{"compound": "NaZn2GaTe4", "space_group": "I-42m", "method": "HSE06 hybrid DFT", "calculated band-gap energy [eV]": 1.89}